Task: estimate the DD-RSH-CAM result for La on the Sr site (LaSr) in orthorhombic CsSrCO3F in #38 (1 of 4 replaced) (remark: doubtful).
Answer: M_tot per cell 0.250 Bohr magnetons and largest atomic spin magnetic moment 0.120 Bohr magnetons

Q: What does vdW-DF3-opt2 give for a neutral Zn vacancy in Sc4IrPt2Zn in R-3m (32-atom cell)?
A: The DOS near E_F (about ±0.4 eV) is 0.601 states/eV per atom.

Q: What does DFT-PBEsol give for a (110) film of PtGe2 (about 11 Å thick, with Ni for the outermost Pt)?
A: The average nearest-neighbor distance is 2.446 Å, the geometric thickness (center to center of the outermost atoms) is 8.229 Å and the distance from a substituted site to the nearest host atom in the film is 2.311 Å.

Q: What does DFT-r2SCAN give for a neutral vacant Ce site (VCe) in cubic intermetallic CeAgCd2 in #225 (pure-element reservoirs, 32-atom supercell) (remark: doubtful)?
A: The defect formation energy is 1.06 eV.

Task: estimate the DFT-PBEsol result for Sb on the Cd site (SbCd) (site 3 of 4) in tetragonal cadmium zinc oxide Cd7ZnO8 in #123 (1 of 14 replaced).
Answer: DOS near E_F (about ±0.4 eV) 0.058 states/eV per atom

Task: estimate the DFT-HSE06 result for Zn on the In site (ZnIn) in tetragonal indium gallium aluminum selenide In4Ga3AlSe8 in #111 (1 of 8 replaced) (remark: doubtful: it includes the strain energy of another functional's geometry).
Answer: substitution energy 0.52 eV

Task: estimate the DFT-r2SCAN result for Ir on the Mg site (IrMg) in wurtzite MgTe (dopant: Ir, 4.17%).
Answer: M_tot per cell 3 Bohr magnetons and largest atomic spin magnetic moment 1.619 Bohr magnetons

Q: What does MACE-MPA-0 (machine-learned potential) give for neutral interstitial Zn (Zn_i) in tetragonal intermetallic LaPt2Zn2 in #123 (pure-element reservoirs, 30-atom supercell)?
A: The defect formation energy is 0.68 eV.

Task: estimate the DFT-r2SCAN result for a neutral vacant P site (VP) (next to 3 Al and 3 In) in rhombohedral indium aluminum phosphide In3AlP4 in #166 (pure-element reservoirs, 32-atom supercell).
Answer: defect formation energy 0.10 eV

Task: estimate the DFT-r2SCAN result for orthorhombic lanthanum yttrium antimonide La3YSb4 in #65.
Answer: ΔE_f -1.50 eV/atom

Task: estimate the HISS result for neutral antisite Te on the Ga sublattice (TeGa) (next to 1 In, 1 Se and 2 Te) in a sheet of In6Ga2TeSe7 (supercell size: 32 atoms).
Answer: E_vac − E_VBM 6.20 eV

Task: estimate the PBEsol+D3(BJ) result for the tetragonal rubidium calcium fluoride RbCaF3 (101) surface in #127 (film thickness 14.5 Å).
Answer: electron affinity (EA) 1.92 eV

Q: What does DFT-PBEsol give for cubic intermetallic LiTaCoAl in #216?
A: The volume per atom is 12.7 Å^3/atom.

Task: estimate the TASK result for the orthorhombic gallium aluminum nitride GaAlN2 (010) surface in #33 (film thickness 15.7 Å).
Answer: electron affinity (EA) 1.89 eV

Q: What does DFT-PBEsol give for the monoclinic In4S3Se3 (100) surface in #5 (film thickness 4.9 Å)?
A: The E_vac − E_VBM is 6.01 eV.

Task: estimate the DFT-r2SCAN result for the triclinic NaPSe3 (100) surface in #2 (film thickness 17.6 Å).
Answer: electron affinity (EA) 4.23 eV

Q: What does rev-vdW-DF2 give for vanadium on the Nb site in triclinic niobium rhenium sulfide NbReS4 in #2 (1 of 6 replaced) (remark: doubtful: the cells may differ in a second way, such as a distortion that only some of them made, so their differences needn't come from the stated change)?
A: The DOS near E_F (about ±0.4 eV) is 0.351 states/eV per atom.

Q: What does Stillinger-Weber (force field) give for orthorhombic Cd5S2Te3 in #44?
A: The lowest ω_opt(Γ) (< 0 if imaginary) is 51.33 cm-1.

Task: estimate the DFT-r2SCAN result for tetragonal intermetallic Y3RuAu2 in #123.
Answer: cell parameter a 3.500 Å, c 10.70 Å, crystal density 9.652 g/cm³, average nearest-neighbor distance 3.026 Å and shortest interatomic distance 2.971 Å

Task: estimate the DFT-HSE06 result for Hf2FeIn in P4/mmm (remark: doubtful).
Answer: average Fermi velocity 3.915 10⁵ m/s

Task: estimate the rVV10 result for trigonal AlGeTe3 in #162.
Answer: volume per atom 30.8 Å^3/atom

Q: What does DFT-r2SCAN give for S substituting for Se (site 1 of 2) in MgScSe2 in R3m (1 in 14)?
A: The cell parameter a is 3.765 Å, the c is 19.94 Å, the average distance from the dopant site to its 6 nearest neighbors is 2.666 Å and the change in average atomic volume is -0.921 %.

Task: estimate the PET-OMAD-S (machine-learned potential) result for trigonal intermetallic Y3Zn2Ag in #164.
Answer: bulk modulus B 64 GPa

Task: estimate the DFT-HSE06 result for a neutral vacant Zn site (VZn) (next to 2 Ta and 10 Zn) in cubic intermetallic TaZn7 in #225 (supercell size: 32 atoms).
Answer: DOS near E_F (about ±0.4 eV) 0.263 states/eV per atom

Q: What does PET-OMAD-S+D3(BJ) (machine-learned potential) give for triclinic InPS3Se in #1?
A: The ΔE_f is -0.40 eV/atom.

Q: What does HSE06+D3 give for a sheet of trigonal ZrP2O6F2 in #164 (2 ML)?
A: The electron affinity (EA) is 3.11 eV.

Q: What does DFT-HSE06 give for the (010) surface of Cr4Ni in Fmmm (7.7 Å film)?
A: The electron work function is 4.78 eV.

Task: estimate the DFT-HSE06 result for the (110) surface of AgSn in I4/m (15.0 Å film) (remark: doubtful: it includes the strain energy of another functional's geometry).
Answer: surface energy per unit area 0.42 J m⁻²

Task: estimate the DFT-HSE06 result for the tetragonal silver copper tin selenide Ag2CuSnSe4 (100) surface in #121 (film thickness 11.4 Å).
Answer: DOS near E_F (about ±0.2 eV) 0.292 states/eV per atom

Q: What does SCAN+rVV10 give for Se on the P site (SeP) (next to 2 Cu and 2 Si) in monoclinic CuSi2P3 in #8 (1 of 15 replaced)?
A: The theoretical energy gap between occupied and unoccupied states is 0.000 eV.

Q: What does DFT-HSE06 give for the tetragonal intermetallic TiTa4W5 (110) surface in #123 (film thickness 4.5 Å)?
A: The electron work function is 4.70 eV.

Task: estimate the DFT-PBEsol result for a neutral vacant Pt site (Va_Pt) (site 4 of 5) in tetragonal intermetallic VCoPt14 in #123 (pure-element reservoirs, 32-atom supercell).
Answer: defect formation energy 1.36 eV